At the PBEsol level, LiSnSb in F-43m, cubic shows a net moment of 0.00 μB/atom. At the r²SCAN+rVV10 level, KBr3 in I4/mcm shows a net moment of 0.00 μB/atom. At the r2SCAN level, PdGeS in Pca21, orthorhombic shows a net moment of 0.00 μB/atom. According to rev-vdW-DF2, NbBr2F in C2/m has a net moment of 0.00 μB/atom. At the r²SCAN+rVV10 level, Sr3Bi4I2 in I4/mmm shows a net moment of 0.00 μB/atom. At the r2SCAN level, Tl3NbO4 in Imm2, orthorhombic shows a net moment of 0.00 μB/atom. According to HSE06, Ra2SnO4 in I4/mmm, tetragonal has a net moment of 0.00 μB/atom. According to r2SCAN, AgFeSe2 in P-4m2, tetragonal has a net moment of 0.00 μB/atom. According to r2SCAN, 15R-zinc sulphide has a net moment of 0.00 μB/atom. According to PBE, SrMgIn4P4 in R-3m, rhombohedral has a net moment of 0.00 μB/atom. At the r²SCAN+rVV10 level, BaGeAs2 in I-42d, tetragonal shows a net moment of 0.00 μB/atom. According to r²SCAN+rVV10, RbGeBr3 (rubidium germanium bromide) in Cc, monoclinic has a net moment of 0.00 μB/atom. According to r²SCAN+rVV10, BaMg2SnBi in P4/nmm has a net moment of 0.00 μB/atom. At the r²SCAN+rVV10 level, LiN3 (lithium azide) in C2/m, monoclinic shows a net moment of 0.00 μB/atom. According to r²SCAN+D4, NbO2Br (niobium dioxide bromide) in Pnma, orthorhombic has a net moment of 0.00 μB/atom. According to r²SCAN+D4, CdBrF in R-3m, rhombohedral has a net moment of 0.00 μB/atom. According to r²SCAN+U, Ba2CoTeO6 in Fm-3m, cubic has a net moment of 0.00 μB/atom. According to r2SCAN, CeCl2F6 in Cm, monoclinic has a net moment of 0.00 μB/atom. According to r2SCAN, NbOsSn in F-43m has a net moment of 0.00 μB/atom. According to r2SCAN, YbPd2 in Fd-3m, cubic (remark: the magnetic order is undecided) has a net moment of 0.00 μB/atom. At the r2SCAN level, Y2(CO3)2(SO4) in C2/c, monoclinic shows a net moment of 0.00 μB/atom. According to r2SCAN, RbTiF5 in Pmmn, orthorhombic has a net moment of 0.00 μB/atom. According to r²SCAN+D4, BiBrCl2 in Cmcm, orthorhombic has a net moment of 0.00 μB/atom. According to r²SCAN+rVV10, tetragonal PTO in P4mm, tetragonal has a net moment of 0.00 μB/atom. According to r2SCAN, BaS (barium sulphide) in Cmcm, orthorhombic has a net moment of 0.00 μB/atom. At the PBEsol level, HfNb3GaC3 in P3m1 shows a net moment of 0.00 μB/atom. According to r2SCAN, Sm4PdO7 in C2/m (remark: 4f moments left out) has a net moment of 0.00 μB/atom. At the r²SCAN+rVV10 level, Tl2MgBr2Cl2 in I4/mmm, tetragonal shows a net moment of 0.00 μB/atom. According to r2SCAN, RbCdSb in P63/mmc, hexagonal has a net moment of 0.00 μB/atom. According to r2SCAN, SrHg2Sb in Cmcm, orthorhombic has a net moment of 0.00 μB/atom. According to r2SCAN, Sr3Cd2 in P4/mbm, tetragonal has a net moment of 0.00 μB/atom. According to r2SCAN, BaPbAlTaO6 in F-43m has a net moment of 0.00 μB/atom.